Calculated properties

[DFT (r2SCAN)] amorphous In-Zn oxide (In:Zn = 1:3), In atom (with a share of the trapped electrons; neighbours O at 2.20, 2.25, 2.26, 2.27 and 2.38 Å; nearest metal Zn at 2.72 Å; 2.13 Å from the defect) at an O vacancy with one H 3.5 Å away (charge -1; as H on metal; the missing O was bonded to 1 In and 3 Zn; the metals nearest to the vacant site are Zn at 1.5 Å, Zn at 2.0 Å, Zn at 2.1 Å, In at 2.1 Å and In at 3.5 Å) (remark: not checked against measurements; a learned potential made the glass; it may ionize in a larger cell; metals trap two of the electrons, and in HSE06 such forms are almost never as stable as charge +1; without the cell's charged background, about 0.2 eV higher per unit of positive charge; with the core hole its sign may differ): In 1s binding energy shift without final-state effects, relative to the In average in the defect-free film = 0.16 eV, defect-induced initial-state shift in the In 1s binding energy of the same atom = 0.08 eV
[DFT (r2SCAN)] amorphous InZnO_x (In/Zn = 2/1), In atom (neighbours O at 2.10, 2.19, 2.21 and 2.28 Å; H at 1.81 Å; nearest metal In at 3.02 Å; 1.81 Å from the defect) at an O vacancy holding two H (charge 0; as two H on metals; the missing O was bonded to 4 In; nearest metals In at 2.1 Å, In at 2.3 Å, In at 2.4 Å, In at 2.8 Å and Zn at 3.7 Å) (remark: not checked against measurements; a learned potential made the glass; with the core hole its sign may differ): In 1s binding energy shift without final-state effects, relative to the In average in the defect-free film = 0.38 eV, defect-induced initial-state shift in the In 1s binding energy of the same atom = 0.03 eV